Calculated properties

crystal & functional & remark & result \\
\hline
Na₃P(0001) (P6₃/mmc) covered by AuSn(101̄1) (P6₃/mmc), coincidence cell 3 & r²SCAN+rVV10 & this method failed a lab check: work of separation & work of separation 1.36 J/m² \\
Pm-3m SrTl(100) on P42/nmc ZrO2(100), fit 2 & r²SCAN+rVV10 & - & shortest distance across 2.36 Å; interface dipole 0.596 eV \\
Pt₃Si(110) (C2/m) covered by La₂BiO₂(103) (I4/mmm) & r²SCAN+rVV10 & - & work of separation 1.96 J/m²; shortest distance across 1.71 Å; contact potential -1.98 eV \\
ZrW₂(111) (Fd3̄m) covered by NbSe₂(0001) (P6₃/mmc) & r²SCAN+rVV10 & - & work of separation 2.64 J/m²; shortest distance across 2.50 Å; contact potential 2.29 eV \\
ZnSe(110) (F4̄3m) covered by BP(110) (F4̄3m) & r²SCAN+rVV10 & - & work of separation 0.921 J/m²; shortest distance across 2.09 Å; interface dipole 0.761 eV \\
In₀.₆₈₇₅Ga₀.₃₁₂₅As₀.₅P₀.₅/InP heterojunction, pseudomorphic on InP(110) & HSE06 + spin-orbit coupling & - & electron barrier from the first layer into the second 0.178 eV; hole barrier from the first layer into the second 0.279 eV; calculated first layer's gap 0.928 eV; calculated second layer's gap 1.38 eV \\
CuInSe₂(110) (I4̄2d) covered by CaSe(100) (Fm3̄m), coincidence cell 2 & r²SCAN+rVV10 & - & work of separation 0.546 J/m²; shortest distance across 2.47 Å; interface dipole -1.40 eV \\
P63/mmc Mg(10-10) on P63/mmc Lu(10-11), fit 2 & r²SCAN+rVV10 & - & work of separation 1.98 J/m²; shortest distance across 3.08 Å; contact potential 0.243 eV \\
Nb₂C(100) (Pnma) covered by MoP(101̄0) (P6̄m2) & r²SCAN+rVV10 & - & work of separation 3.61 J/m²; shortest distance across 2.45 Å; contact potential 1.95 eV \\
C2/m Ga2O3(100) on P31c Si3N4(10-10) & r²SCAN+rVV10 with HSE06 band edges & - & valence offset (film less substrate) -1.27 eV; conduction offset (film less substrate) -3.25 eV \\
PbO/PdS₂ van der Waals heterostructure & r²SCAN+rVV10 with HSE06 band edges & - & electron barrier from the lower sheet into the upper 2.00 eV \\
Mo3Hf on amorphous SiO2 & r²SCAN with HSE06 band edges & a learned potential made the glass; doubtful & hole barrier 5.31 eV \\